Simulation summary

transition-state theory on r²SCAN+rVV10 gives the reaction HfCl4 → HfCl3* + Cl* on amine-functionalized monoclinic HfO2(001) bearing 3.8 bridging NH2 and 3.8 bridging OH groups per square nanometer (1.06 nm² cell, gas at 10 Pa) (remark: this method missed its lab check on sticking probabilities; a lower path may exist; the slab has a lower form; with estimated vibrations) a log10 of the prefactor of the reaction from the adsorbed state in s⁻¹ at 250 °C of 12.7 and a log10 k_fwd (k_fwd in s⁻¹, adsorbed reactant) at 250 °C of -3.5.